Simulation summary

According to r2SCAN+SOC, K4CdBi2 (R-3m) has a m_e* of 0.19 m_0.
According to r2SCAN meta-GGA, a (100)-oriented surface of beryllium cadmium telluride (BeCd₄Te₅) (Imm2) (6.7 Å film) has an EA of 3.51 eV.
According to r2SCAN meta-GGA, a (001)-oriented surface of Co-Pt compound CoPt₂ (Cmcm) (5.7 Å film) has a computed E_g of 0.00 eV.
At the r2SCAN meta-GGA level, the Hf-Zr-Ir compound HfZrIr₄ (F-43m) shows an average volume per atom of 16.7 Å3/atom.
At the r2SCAN+D3(BJ)+SOC level, Mo2 S3 Te1 (P2/m) shows a m_e* of 0.63 m_0.
According to r2SCAN meta-GGA, cadmium on the tantalum site in tantalum molybdenum nitride (TaMoN) (P4/nmm) (1 in 8) has a density of states within about 0.4 eV of the Fermi energy of 0.259 states/eV per atom.
At the vdW-DF2 level, Nb1 Pt2 S3 Te3 (Cm) shows a density of states within about 0.4 eV of the Fermi energy of 0.538 states/eV per atom.
According to HSE06 hybrid DFT, the (010) surface of wolframite-type ScNbO4 (P2/c) (5.7 Å film) has a mean nearest-neighbour distance of 1.880 Å, a distance between the top and bottom atomic planes of the slab of 4.462 Å and a minimum interatomic distance of 1.829 Å.
According to HISS, a (100)-oriented surface of lanthanum nickel telluride (La₅NiTe₂) (Pbam) (4.0 Å film) has a density of states within about 0.2 eV of the Fermi energy of 1.185 states/eV per atom.
According to DFT-LDA, the Ti-Ta-Mo-Co compound Ti₂TaMoCo₈ (Pmm2) has a density of states within about 0.4 eV of the Fermi energy of 1.522 states/eV per atom and a largest atomic spin magnetic moment of 0.001 Bohr magnetons.
According to DFT-LDA, Re2 Se1 Te3 (P-1) (remark: doubtful: it includes the strain energy of another functional's geometry) has a formation energy of -0.18 eV atom⁻¹.
At the r2SCAN+SOC level, a neutral Al vacancy in CaPt3Al2 (P6/mmm) (36-atom cell, from the pure elements) (remark: doubtful: it includes the strain energy of another functional's geometry) shows an energy of formation of 2.51 eV.
At the PBEsol+DMFT level, manganese zinc oxide (MnZn₂O₃) (Cc) shows a largest paramagnetic-state d-shell local moment at long times of 4.814 Bohr magnetons and a largest instantaneous d-shell magnetic moment of 4.832 Bohr magnetons.
At the mBEEF level, calcium on the barium site (site 1 of 2) in barium lanthanum yttrium telluride (Ba₄La₃YTe₈) (R-3m) (1 in 8) (remark: doubtful: it includes the strain energy of another functional's geometry) shows a substitutional energy of 0.95 eV.
According to HSE06 hybrid DFT, nickel on the gallium site in D03 Fe₃Ga (Fm-3m) (25% Ni) has a density of states within about 0.4 eV of the Fermi energy of 0.349 states/eV per atom, an electron spin polarization in an energy window around E_F of -33.21 %, a total spin moment per cell of 36.41 Bohr magnetons and a largest atomic spin magnetic moment of 3.227 Bohr magnetons.
According to DD-RSH-CAM, As1 H1 Rb2 (Cmcm) has a computed largest E_g near the Fermi energy of 2.562 eV and a computed energy gap between occupied and unoccupied states of 2.562 eV.